Within LDA on r2SCAN geometries, the I_2 stacking fault on (0001) in BeO (P6₃mc) (under 3% tensile strain along the plane's normal, counting the work against that constant stress) is found to have an electron potential-energy step across the fault, towards the cation face of -0.200 eV.
The intrinsic SF on (111) in GaSb (F4̄3m) (under 3% compressive strain along the plane's normal, counting the work against that constant stress) was studied in PBEsol on r2SCAN geometries, where its electron potential-energy step across the fault, towards the cation face equals -0.018 eV.